r2SCAN+rVV10 gives KNaIn2Cl8 (I-4) a band center ε_3p − E_VBM of occupied Cl states of -1.17 eV.